With LDA+SOC, we obtain for CrNiCo4Al2 in R-3m a N(E) within ~0.2 eV of E_F of 1.314 states/eV per atom, a maximum site-projected spin moment of 1.259 Bohr magnetons and a maximum absolute m_orb over all atomic sites of 0.043 Bohr magnetons. With PET-OMAD-S (machine-learned potential), we obtain for Mg6Rh2Pt in P-3m1 a V/N of 16.6 A^3/atom. Calculations on In5SbAs4 in I4/mmm (at 1 GPa) with PET-OMAD-S (machine-learned potential) yield a V/N of 23.3 A^3/atom. Calculations on La6InGe2 in P-62m with r2SCAN yield a ΔH_f of -0.64 eV atom⁻¹. With PET-MAD-S 1.6 (machine-learned potential), we obtain for Mg2CdAuZn4 in Pm (remark: without LO-TO splitting) a top zone-centre optical mode of 247 cm⁻¹. With r2SCAN, we obtain for PtNi7 in P-6m2 (+2.4% biaxial strain in the (0001) plane) a N(E) within ~0.2 eV of E_F of 1.345 states/eV per atom, a spin polarisation near the Fermi level of -77.71 %, a maximum site-projected spin moment of 0.838 Bohr magnetons and a direction-averaged in-plane stress σ_ip (positive for tension) of 6.464 GPa. Calculations on C7H5AtO2 in P21 with rVV10 yield a ΔH_f of -0.24 eV atom⁻¹. Calculations on Ir3Co2 in Cmmm with HSE06 yield a V/N of 13.4 A^3/atom.